Calculated properties

With DFT-PBEsol, we obtain for a film, in (110) orientation, of TiPt (roughly 8 angstroms thick) a work function of 4.4 eV.